Computed values

| Crystal | System | Method | Remark | Net Ir growth per cycle (200 °C) [atoms/nm²] | Net Ir growth per cycle (300 °C) [atoms/nm²] |
|---|---|---|---|---|---|
| thermal ALD of Ir on Ir(211) from Ir(acac)(CO)2, then N2H4 | doses: 10 Pa for 2 s then 100 Pa for 10 s, with 5 s purges, acac: acetylacetonate | a mean-field microkinetic model on rev-vdW-DF2 (worse than guessing on published processes) | this model missed its lab check; every site acts as a step edge in the model; the precursor already loosens a ligand as it lands; the model has no sink for the precursor's carbon, so any that stays limits growth; self-limited growth, with solid C favoured | 0.74 | 2.2 |